Simulation summary

crystal & space group & system & method & remark & result \\
\hline
Zr3PdCu2Al3 & P-62m & - & MACE-MPA-0 (machine-learned potential) & - & lowest Γ-point phonon frequency excluding acoustic modes (imaginary reported as negative) 101.6 cm^-1 \\
RbBrF2 & R-3m & -0.75% biaxial strain in the (0001) plane & vdW-DF3-opt1 & - & lowest Γ-point phonon frequency excluding acoustic modes (imaginary reported as negative) 74.53 cm^-1 \\
Cd3Zn4S6Se & R3m & - & r2SCAN meta-GGA & - & lowest Γ-point phonon frequency excluding acoustic modes (imaginary reported as negative) 26.44 cm^-1; direction-averaged optical dielectric constant 5.641; n$_{avg}$ (long-wavelength limit, mean over directions) 2.375 \\
rhombohedral Cd$_5$Se$_2$Te$_3$ & #160 & - & DFT (PBEsol) & - & lowest Γ-point phonon frequency excluding acoustic modes (imaginary reported as negative) 19.19 cm^-1; Tr(κ$_L$)/3 at 300 K 3.892 W/m·K; lattice contribution to the thermal conductivity normal to the c axis at 300 K 3.981 W/m·K; c-axis lattice thermal conductivity at 300 K 3.713 W/m·K; isotopically pure lattice thermal conductivity κ$_{pure}$ at 300 K, averaged over x, y and z 3.941 W/m·K \\
rhombohedral In$_5$NP$_2$As$_2$ & #160 & under biaxial strain of -0.8% in the (0001) plane & MACE-MPA-0 (machine-learned potential) & - & lowest Γ-point phonon frequency excluding acoustic modes (imaginary reported as negative) 33.29 cm^-1 \\
monoclinic PS & #15 & - & PET-MAD-S 1.6+D3(BJ) (machine-learned potential) & doubtful: it relaxed to a cell whose proportions differ from the given one's by over 8% & lowest Γ-point phonon frequency excluding acoustic modes (imaginary reported as negative) 25.20 cm^-1 \\
trigonal In$_3$Rh$_2$ & #164 & - & PET-OMat-S (machine-learned potential) & - & lowest Γ-point phonon frequency excluding acoustic modes (imaginary reported as negative) 100.9 cm^-1 \\
tetragonal RaLi$_2$GeSe$_4$ & #121 & under biaxial strain of +1.6% in the (001) plane, other dimensions fixed & HSE06 hybrid DFT & - & lowest Γ-point phonon frequency excluding acoustic modes (imaginary reported as negative) 56.04 cm^-1 \\
In2Ga2BSb5 & I-4m2 & - & DFT (PBEsol) & - & lowest Γ-point phonon frequency excluding acoustic modes (imaginary reported as negative) 32.86 cm^-1 \\
cubic TaHf$_3$N & #221 & - & r2SCAN meta-GGA & - & lowest Γ-point phonon frequency excluding acoustic modes (imaginary reported as negative) 119.5 cm^-1 \\
Cs$_4$P$_2$Zn & R$\bar{3}$m & -0.8% (0001) biaxial strain & DFT (PBEsol) & - & lowest Γ-point phonon frequency excluding acoustic modes (imaginary reported as negative) 33.98 cm^-1; direction-averaged optical dielectric constant 5.341; n$_{avg}$ (long-wavelength limit, mean over directions) 2.311 \\
trigonal PtPbS$_3$Te & #156 & - & r²SCAN+rVV10 & - & lowest Γ-point phonon frequency excluding acoustic modes (imaginary reported as negative) 15.47 cm^-1 \\